Calculated properties

Crystal  Space group  Theory  Result
Zn14AuGaTi16O48  R3  HSEsol  theoretical band-gap energy (incl. SOC) 3.06 eV; calculated density 5.62 g/cm³; energy relative to competing phases 74 meV per atom
SiSe15O32  Cm  HSE06+D3  theoretical band-gap energy (incl. SOC) 4.38 eV; calculated density 4.26 g/cm³; energy relative to competing phases 51 meV per atom
Ti7SnNb8Sb8O48  P1  r2SCANh  theoretical band-gap energy (incl. SOC) 3.32 eV; calculated density 5.51 g/cm³; energy relative to competing phases 10 meV per atom
Ag16In7GaAl8Se32  I-4  HSEsol  theoretical band-gap energy (incl. SOC) 1.50 eV; calculated density 5.46 g/cm³; energy relative to competing phases 1 meV per atom
Zn32O16TeS15  I-4  r2SCANh  theoretical band-gap energy (incl. SOC) 2.05 eV; calculated density 4.99 g/cm³; energy relative to competing phases 84 meV per atom
Y17Bi6InO36  P1  r2SCANh  theoretical band-gap energy (incl. SOC) 3.33 eV; calculated density 6.22 g/cm³; energy relative to competing phases 105 meV per atom
TiTe7S8O32  P1  HSE06  theoretical band-gap energy (incl. SOC) 3.96 eV; calculated density 3.76 g/cm³; energy relative to competing phases 111 meV per atom
Ti15Sn8GeO48  C2  r2SCANh  theoretical band-gap energy (incl. SOC) 3.34 eV; calculated density 5.45 g/cm³; energy relative to competing phases 50 meV per atom
AlSn16(BF4)7F28  Cm  HSE06  theoretical band-gap energy (incl. SOC) 5.10 eV
Bi15AlZr8O40  P1  r2SCANh  theoretical band-gap energy (incl. SOC) 2.84 eV; calculated density 8.87 g/cm³
LuBi8In7O24  P1  r2SCANh  theoretical band-gap energy (incl. SOC) 3.75 eV; calculated density 8.91 g/cm³; energy relative to competing phases 35 meV per atom
Hg3Cd8GeS12  P1  HSEsol  theoretical band-gap energy (incl. SOC) 1.15 eV; calculated density 5.45 g/cm³; energy relative to competing phases 53 meV per atom
Cs16Hg7CdI8Br24  Cm  HSEsol  theoretical band-gap energy (incl. SOC) 3.39 eV; calculated density 4.57 g/cm³; energy relative to competing phases 6 meV per atom
CaHg16Cd15O32  C2/m  r2SCANh  theoretical band-gap energy (incl. SOC) 1.91 eV; calculated density 8.75 g/cm³; energy relative to competing phases 0 meV per atom
Ba24Sn7O36(CO4)  I-4m2  HSE06  theoretical band-gap energy (incl. SOC) 3.14 eV; calculated density 6.07 g/cm³; energy relative to competing phases 113 meV per atom
Gd7ScMo12O48  Cm  HSE06  theoretical band-gap energy (incl. SOC) 4.93 eV
Be16Ge8Si8SbP31  P1  r2SCANh  theoretical band-gap energy (incl. SOC) 1.44 eV; calculated density 3.06 g/cm³; energy relative to competing phases 12 meV per atom
Ga8Al8As8P7N  P1  HSEsol  theoretical band-gap energy (incl. SOC) 1.37 eV; calculated density 4.07 g/cm³; energy relative to competing phases 116 meV per atom
Sr7ZnTa32O88  P312  HSE06  theoretical band-gap energy (incl. SOC) 4.78 eV
Al31Ge16BiTe16  P2  HSEsol  theoretical band-gap energy (incl. SOC) 0.92 eV; calculated density 4.16 g/cm³; energy relative to competing phases 26 meV per atom
K16Si8TeSe7S16  Cm  HSE06  theoretical band-gap energy (incl. SOC) 3.28 eV
Be8Cd8Ge16BiP31  P1  r2SCANh  theoretical band-gap energy (incl. SOC) 1.45 eV; calculated density 4.27 g/cm³; energy relative to competing phases 63 meV per atom
NaAg7Ga8O16  C2/m  r2SCANh  theoretical band-gap energy (incl. SOC) 2.04 eV; calculated density 6.94 g/cm³; energy relative to competing phases 33 meV per atom
(SeClF5)(SeF6)11  P1  HSE06  theoretical band-gap energy (incl. SOC) 4.25 eV